Simulation summary

## gaseous MnH(CO)4⁺, quartet, cation of: tetracarbonylhydridomanganese
ωB97X-D3(BJ) results
remark: a ground state's spin is unsure
∠(C–Mn–H)_max: 164 degrees